DFT results

crystal	symmetry	system	method	remark	result	observed
wurtzite ZnTe	P63mc	-	WC	-	elastic tensor component C33 101.7 GPa; elastic tensor component C44 19.60 GPa; isotropic Poisson ratio (VRH) 0.297; longitudinal sound velocity vl (polycrystalline) 3.789 km/s; transverse elastic wave velocity in the polycrystal 2.036 km/s; θD from elastic constants 223.5 K	ZnTe (F-43m): Poisson's ratio = 0.31, longitudinal speed of sound = 3.8 km/s (298 K); ZnTe (cubic, F-43m): Debye temperature = 225 K (single crystal)
ordered In0.625Ga0.375N	C222	-	PBEsol	-	optical transition energy (median) 5.059 eV	-
intermetallic NbAu3Zn2	P4/mmm	-	LAK	doubtful: it includes the strain energy of another functional's geometry	E_f -0.12 eV per atom	-
KGaSiS4	C2	-	LMBJ	doubtful	electron effective mass 2.75 m₀	-
intermetallic Y2Pt3PdCd2	P3m1	-	r2SCAN+SOC	-	volume 20.0 Å³/atom	-
ScIrCoGe (scandium iridium cobalt germanide)	F-43m	cell parameters taken from ScIrCoSn	PBEsol	-	θD from elastic constants 253.9 K	-
RbCrS2O8	P-3	-	r2SCAN	-	E_f -1.90 eV per atom	-
PbCl2F3I	Cmce	at 0.5 GPa	r2SCAN+D3(BJ)	doubtful: this method may have relaxed the cell to another structure than the given one	theoretical band-gap energy 0.00 eV	-
cobalt distannide	I4/mcm	+1.6% (100) biaxial strain, out-of-plane dimension fixed	r2SCAN	-	electronic DOS in a window of about ±0.2 eV centered on the Fermi energy 0.485 states/eV per atom; energy difference ΔE with respect to the unstrained lattice 7.711 meV per atom; mean biaxial stress (tension positive) 4.109 GPa	-
Co4Sb4SeS3	R3	-	HSE06	-	E_f -0.36 eV per atom	-
LaIrAl6	P4/mmm	-	LDA	-	volume 18.7 Å³/atom	-
intermetallic AgPtCuAl5	P4mm	-0.75% uniaxial strain parallel to [001]	TM	-	electronic DOS in a window of about ±0.2 eV centered on the Fermi energy 0.302 states/eV per atom	-